First-principles data

* ferrous pseudobrookite (FeTi2O5): r²SCAN+U Ti–O nearest-neighbor distance 1.82 Å, Fe–O nearest-neighbor distance 2.01 Å
* BiInTe2 (R3m): DFT-HSE06 calculated band-gap energy 0.1 eV
* CoCrN2 (R3m): DFT-r2SCAN V/N 10 Å³ per atom
* InGaAlSb3 (Imm2), 121Sb Mössbauer spectroscopy: r²SCAN+rVV10 ⟨δ⟩ relative to InSb 0.88 mm/s
* BaCe2CoS5 (I4/mcm): DFT-r2SCAN d ln M/d ln V 0.88, bulk modulus of elasticity 55.2 GPa
* Sc3AsP2 (P-3m1): DFT-HSE06 calculated band-gap energy 0.0 eV
* Y5PtAg2 (Pbam): DFT-r2SCAN V/N 26 Å³ per atom
* AgGa(SO4)2 (C2/m): DFT-r2SCAN compression modulus 55 GPa
* NaMgIrH4 (P21/m): DFT-r2SCAN hole effective mass along the b axis 0.24 m0, effective mass of holes at 4° to the a-axis 0.88 m0, valence-band hole effective mass at an angle of 4° to the reciprocal axis c* 3.6 m0
* YHf2Co9 (R-3m): DFT-r2SCAN site-resolved magnetic moment (Y) -0.21 μ_B, site-resolved magnetic moment (Hf) -0.35 μ_B
* C2H5N11O2 (P-1): r²SCAN+rVV10 calculated band-gap energy 2.2 eV
* FeCoRh6 (P4/mmm): DFT-r2SCAN interband ε2 at 3 eV 16, interband ε2 at 5 eV 5.1
* PrAuBi2 (P4/nmm): r²SCAN+rVV10 (remark: metallic, and in good metals electrons carry most of the heat) K/μ 2.91, longitudinal wave speed cL 2.96 km s⁻¹, sound velocity vT (shear mode) 1.43 km s⁻¹, average acoustic velocity 1.61 km s⁻¹, Debye temp. 160 K, minimum lattice thermal conductivity 0.36 W m⁻¹ K⁻¹
* LiCdScF6 (P-31c): DFT-r2SCAN effective mass of electrons in the (001) plane 0.77 m0, electron effective mass along the c axis 0.67 m0
* Gd2MoO3(SeO3)3 (P-1): r²SCAN shifted to the HSE06 gap n∞ 2.05, ε∞ 4.21, n(589 nm) 2.10, birefringence in the long-wavelength limit 0.148, Δn(589 nm) 0.175, Abbe number 27
* RbTlNpBr6 (P-31c): r²SCAN+U distance to the convex hull 38 meV atom⁻¹, crystal density 4.52 g cm⁻³